Calculations on orthorhombic AsLa3S6 (Cmc2_1) with HSE yield a theoretical E_g (direct) of 2.85 eV and a bandgap calculated with spin–orbit coupling (SOC) of 2.69 eV.
With revTPSS, we obtain for hexagonal Mg5Pr (P6/mmm) a crystal density of 2.87 g/cm³ and a N(E_F) of 0.77 per eV per atom.
Calculations on C11b NbSi2 (I4/mmm) with r²SCAN yield a formation enthalpy of -0.42 eV atom⁻¹. In the lab, NbSi2 (P6222) shows a formation enthalpy of -32.1 kcal/mol, or -0.464 eV/atom (298 K).
Calculations on Ca4ZnO5 (R-3m) with r²SCAN+rVV10 yield a total magnetic moment per atom of 0.00 μ_B/atom.